First-principles data

Formula, System, Theory, Work function [eV]
molybdenum vanadium selenide MoVSe4, "nanosheet, cell parameters taken from MoVS4", r2SCAN meta-GGA, 5.4